Computed values

At the r2SCAN+rVV10 level, the reaction C4H11OSi* + H* → C4H12OSi at a full inhibitor layer of butylsilane (bound by SiH3(nBu) + H* → SiC4H11* + H2; 2.7 per nm²) on amorphous Al2O3 with 7.2 OH/nm² (1.11 nm² cell) (remark: one patch of a glass that a learned potential made; the reference surface relaxed to a lower form; the slab has a lower form) shows a QTAIM charge of the reacting Al atom at the transition state of 2.59 e and a QTAIM charge of the reacting H atom at the transition state of 0.64 e.